## InSiP (R3m)
PET-OMAD-S (machine-learned potential) results
volume per atom: 23.5 Å³/atom

## Sr4TeSI2 (P2/m)
DFT (r2SCAN) results
E_f: -1.82 eV per atom

## ordered Mg0.25Cd0.75S (C2/m), at the lattice parameters of MgCd3Se4
PET-OMat-S (machine-learned potential) results
lowest ω_opt(Γ) (< 0 if imaginary): -58.90 1/cm

## ordered BiSeI0.5Br0.5 (Pm)
r2SCAN+D3(BJ) results
volume per atom: 34.0 Å³/atom

## Ga2AlP2Sb (Cm)
DFT (r2SCAN) results
average distance from the Sb site to its 4 nearest neighbors: 2.617 angstrom

## ordered Mg0.4Zn0.6S0.2Se0.8 (R3m), under biaxial strain of -0.8% in the (10-10) plane
PBE0 results
computed minimum vertical band gap: 3.312 eV
total energy per atom referenced to zero strain: 0.968 meV atom⁻¹
average of the two in-plane principal stresses (tension taken as positive): -0.821 GPa

## TaNi5 (Cmmm), under biaxial strain of -1.5% in the (001) plane
AM05 results
computed electronic band gap: 0.00 eV

## ordered Sc0.5In0.5N (R-3m), under biaxial strain of +1.6% in the (0001) plane
PBEsol on HSE06 bands + spin-orbit coupling results
directionally averaged electron mobility at room temperature: 212.7 cm² V⁻¹ s⁻¹
electron mobility μn (avg. in strained plane, T = 300 K): 205.1 cm² V⁻¹ s⁻¹
mobility of electrons along the normal to the strained plane at room temperature: 227.8 cm² V⁻¹ s⁻¹
orientation-averaged mobility of holes at room temperature: 81.86 cm² V⁻¹ s⁻¹
average hole drift mobility in the plane of strain at room temperature: 61.81 cm² V⁻¹ s⁻¹
hole mobility perpendicular to the strained plane at room temperature: 122.0 cm² V⁻¹ s⁻¹

## CuInSb (P3m1)
SevenNet-l3i5 (machine-learned potential) results
volume per atom: 23.8 Å³/atom

## Sr2MgCrO6 (I4/m)
hybrid DFT (HSE06) results
remark: doubtful
E_f: -2.26 eV per atom

## K2ZnCdSTe2 (Cm)
TASK results
effective mass of electrons: 0.41 m_e

## TaNb2Si2 (P4/mbm)
hybrid DFT (HSE06) results
average DOS within approximately ±0.2 eV of the Fermi level: 0.460 states/eV per atom

## CsRbHgTe (F-43m)
WC results
lowest ω_opt(Γ) (< 0 if imaginary): 30.71 1/cm
strong-absorption onset (α = 10 μm⁻¹): 1.997 eV
optical reflectivity at a wavelength of 589 nm: 39.52 %
real part of the complex refractive index at 589 nm: 4.108
extinction coefficient at 589 nm: 1.038
real part of the complex refractive index at 193 nm: 1.423

## ordered Si0.5Ge0.5 (R-3m), under biaxial strain of -0.75% in the (0001) plane
DFT-PBEsol results
total energy per atom referenced to zero strain: 1.479 meV atom⁻¹
average of the two in-plane principal stresses (tension taken as positive): -1.499 GPa

## V2Ni2PtPd (Pmm2), under biaxial strain of -1% in the (100) plane
DFT (LDA) results
average DOS within approximately ±0.2 eV of the Fermi level: 0.859 states/eV per atom

## ordered Cd0.25Zn0.75S0.5Se0.5 (Amm2)
DFT (r2SCAN) results
volume per atom: 22.5 Å³/atom

## W2IrCu (I4/mmm)
MACE-MPA-0 (machine-learned potential) results
lowest ω_opt(Γ) (< 0 if imaginary): 95.97 1/cm

## RbK2I3 (P-3m1)
hybrid DFT (HSE06) results
computed electronic band gap: 4.83 eV

## Hg2SnPbAs4 (I-42m)
hybrid DFT (HSE06) results
lowest ω_opt(Γ) (< 0 if imaginary): 17.86 1/cm

## Ti5VCN5 (P3m1)
DFT (LDA) results
remark: doubtful: it includes the strain energy of another functional's geometry
E_f: -1.83 eV per atom

## NaAlP2SeS5 (P1)
r2SCAN+D3(BJ) results
volume per atom: 21.3 Å³/atom

## SnMo4S3Se7 (P3m1)
r2SCAN+rVV10 results
lowest ω_opt(Γ) (< 0 if imaginary): 16.14 1/cm

## CoNiZn2 (I4/mmm)
DFT-PBEsol results
average DOS within approximately ±0.4 eV of the Fermi level: 0.872 states/eV per atom
Γ-point frequency of the computational cell's topmost phonon branch: 282.5 1/cm

## WHf2O6 (C2)
hybrid DFT (HSE06) results
volume per atom: 22.7 Å³/atom

## Y3Zr (Pmm2)
hybrid DFT (HSE06) results
average DOS within approximately ±0.2 eV of the Fermi level: 1.293 states/eV per atom
average electron speed at the Fermi level: 2.819 10⁵ m/s

## Sc3In3Ga2N8 (P2/m), -1.2% biaxial strain in the (010) plane
DFT (r2SCAN) results
remark: without LO-TO splitting
maximum zone-center phonon frequency (no LO-TO splitting): 663 1/cm

## SrZrPt2Zn2 (P-3m1)
DFT-PBEsol results
remark: without LO-TO splitting
maximum zone-center phonon frequency (no LO-TO splitting): 216 1/cm

## HfNiP (P63/mmc)
DFT (LDA) results
E_f: -1.20 eV per atom

## ordered Rb2S0.5Se0.5 (P4/mmm), biaxially strained by +1% in the (001) plane, cell otherwise fixed
HSE03+SOC results
lowest ω_opt(Γ) (< 0 if imaginary): 43.44 1/cm

## MnAlH6 (R-3)
DFT (r2SCAN) results
remark: doubtful: it relaxed to a cell whose proportions differ from the given one's by over 8%
C13: 16.41 GPa
C33: 77.09 GPa
C44: 36.57 GPa
largest on-site spin moment: 3.296 μB
ν_VRH: 0.035
aggregate compressional wave velocity VP: 5.499 km s⁻¹

## Fr2NbSeBr5 (I4mm)
DFT-PBEsol results
G_VRH: 5.65 GPa
E_VRH: 14.52 GPa
C11: 21.45 GPa
C12: 5.18 GPa
C13: 8.07 GPa

## rock-salt HfC (Fm-3m), +3% biaxial strain in the (111) plane
SG4 results
lowest ω_opt(Γ) (< 0 if imaginary): 393.6 1/cm